[r²SCAN+rVV10] Cl-terminated Si(001)-(2×1) except at the reaction site, reaction SiHCl3(g) → SiHCl2* + Cl* (dissociative adsorption) at the two atoms of one dimer (bare Si and bare Si), in-plane supercell area 2.36 nm²: Si-Si distance at the transition state (a bond that the reaction forms) = 2.91 Å, Cl-Si distance at the transition state (a bond that the reaction forms) = 2.25 Å, Si-Cl distance at the transition state (a bond that the reaction breaks) = 2.27 Å, lower bound on the transition state's imaginary frequency = 81 cm-1